{"formula": "tetragonal AgAlCo", "sg": "I4mm", "case": "(100) surface, film 8.7 angstroms in thickness", "xc": "GGA-PBEsol", "density of electronic states g(E) within roughly 0.2 eV on either side of the Fermi level [states/eV per atom]": 0.703, "DOS spin polarization near EF [%]": -40.16, "maximum local spin moment [μ_B]": 1.551}
{"formula": "hexagonal AlC2GeNb4", "sg": "P-6m2", "case": "(11-20) surface, film 7.9 angstroms in thickness", "xc": "vdW-DF3-opt2", "density of electronic states g(E) within roughly 0.2 eV on either side of the Fermi level [states/eV per atom]": 0.637}
{"formula": "orthorhombic La2Mg", "sg": "Cmcm", "xc": "GGA-PBEsol", "density of electronic states g(E) within roughly 0.2 eV on either side of the Fermi level [states/eV per atom]": 1.160}
{"formula": "tetragonal CrHfN", "sg": "P4/nmm", "xc": "MS1", "density of electronic states g(E) within roughly 0.2 eV on either side of the Fermi level [states/eV per atom]": 0.520}
{"formula": "orthorhombic MoTa3", "sg": "Pmma", "case": "(100) surface, film 11.5 angstroms in thickness", "xc": "GGA-PBEsol", "density of electronic states g(E) within roughly 0.2 eV on either side of the Fermi level [states/eV per atom]": 1.113}
{"formula": "tetragonal ScW", "sg": "P4/nmm", "case": "(001) surface, film 7.5 angstroms in thickness", "xc": "r2SCAN+SOC", "density of electronic states g(E) within roughly 0.2 eV on either side of the Fermi level [states/eV per atom]": 0.799}
{"formula": "hexagonal Co3SnTa2", "sg": "P6_3/mmc", "case": "(10-10) surface, film 4.3 angstroms in thickness", "xc": "HSE", "density of electronic states g(E) within roughly 0.2 eV on either side of the Fermi level [states/eV per atom]": 0.584}
{"formula": "GdHg", "case": "(110)-oriented film, around 13 Å in thickness", "xc": "r²SCAN", "density of electronic states g(E) within roughly 0.2 eV on either side of the Fermi level [states/eV per atom]": 0.718, "DOS spin polarization near EF [%]": 23.88, "maximum local spin moment [μ_B]": 7.493}
{"formula": "tetragonal B2CLaPt2", "sg": "I4/mmm", "case": "(100) surface, film 5.8 angstroms in thickness", "xc": "MVS", "density of electronic states g(E) within roughly 0.2 eV on either side of the Fermi level [states/eV per atom]": 0.492}
{"formula": "hexagonal Au2Nb", "sg": "P6/mmm", "case": "(10-10) surface, film 12.0 angstroms in thickness", "xc": "r2SCAN+SOC", "density of electronic states g(E) within roughly 0.2 eV on either side of the Fermi level [states/eV per atom]": 0.766}
{"formula": "monoclinic RhSi2Y2", "sg": "C2/m", "case": "(010) surface, film 4.2 angstroms in thickness", "xc": "WC", "density of electronic states g(E) within roughly 0.2 eV on either side of the Fermi level [states/eV per atom]": 0.693}
{"formula": "monoclinic AlFeNi4", "sg": "C2/m", "case": "(100) surface, film 7.6 angstroms in thickness", "xc": "DFT-LDA", "density of electronic states g(E) within roughly 0.2 eV on either side of the Fermi level [states/eV per atom]": 0.961, "DOS spin polarization near EF [%]": -43.50, "maximum local spin moment [μ_B]": 2.736}
{"formula": "Ru2Co", "sg": "P-6m2", "xc": "r²SCAN", "density of electronic states g(E) within roughly 0.2 eV on either side of the Fermi level [states/eV per atom]": 0.920, "DOS spin polarization near EF [%]": -12.01, "maximum local spin moment [μ_B]": 1.735}
{"formula": "tetragonal NbRh", "sg": "P4/mmm", "case": "(101) surface, film 6.8 angstroms in thickness", "xc": "HSE", "density of electronic states g(E) within roughly 0.2 eV on either side of the Fermi level [states/eV per atom]": 0.743}
{"formula": "LuPb2", "sg": "I4/mmm", "case": "(100) surface, 11.5 Å film", "xc": "HISS", "density of electronic states g(E) within roughly 0.2 eV on either side of the Fermi level [states/eV per atom]": 0.696}
{"formula": "Ir3Sn4", "case": "(10-11) film, about 7 Å thick", "xc": "GGA-PBEsol", "remark": "doubtful", "density of electronic states g(E) within roughly 0.2 eV on either side of the Fermi level [states/eV per atom]": 0.453}
{"formula": "FeCo3Pd2", "sg": "P3m1", "case": "(11-20) surface, 6.5 Å film", "xc": "DFT-LDA", "density of electronic states g(E) within roughly 0.2 eV on either side of the Fermi level [states/eV per atom]": 1.140, "DOS spin polarization near EF [%]": -62.97, "maximum local spin moment [μ_B]": 3.065}
{"formula": "AgNi2Sn", "case": "(100)-oriented film, ~9 Å thick ({0001} of the parent hexagonal lattice), outermost Sn replaced by Ge", "xc": "vdW-DF2", "density of electronic states g(E) within roughly 0.2 eV on either side of the Fermi level [states/eV per atom]": 0.667}
{"formula": "tetragonal LaO2SbY", "sg": "I4mm", "case": "(100) surface, film 9.8 angstroms in thickness", "xc": "GGA-PBEsol", "density of electronic states g(E) within roughly 0.2 eV on either side of the Fermi level [states/eV per atom]": 0.197}
{"formula": "LuRhSn", "sg": "P-62m", "xc": "HSE12s", "density of electronic states g(E) within roughly 0.2 eV on either side of the Fermi level [states/eV per atom]": 0.470}
{"formula": "InAl5", "sg": "P4/mmm", "case": "(110) surface, 4.2 Å film", "xc": "r2SCAN+rVV10", "remark": "doubtful", "density of electronic states g(E) within roughly 0.2 eV on either side of the Fermi level [states/eV per atom]": 0.552}
{"formula": "tetragonal Au2Y3Zn", "sg": "P4/mmm", "xc": "MGGAC", "density of electronic states g(E) within roughly 0.2 eV on either side of the Fermi level [states/eV per atom]": 0.622}
{"formula": "hexagonal CaGeZn", "sg": "P-6m2", "case": "(11-20) surface, film 6.3 angstroms in thickness", "xc": "r²SCAN", "density of electronic states g(E) within roughly 0.2 eV on either side of the Fermi level [states/eV per atom]": 0.520}
{"formula": "In2Al", "sg": "C2/c", "xc": "MGGAC", "density of electronic states g(E) within roughly 0.2 eV on either side of the Fermi level [states/eV per atom]": 0.421}